{"compound": "spinel Zn2SnO4", "space_group": "Fd-3m", "system": "neutral Zn vacancy, supercell of 28 atoms", "method": "GGA-PBE", "calculated widest band gap in the vicinity of the Fermi level [eV]": 0.466, "calculated occupied-unoccupied gap [eV]": 0.000}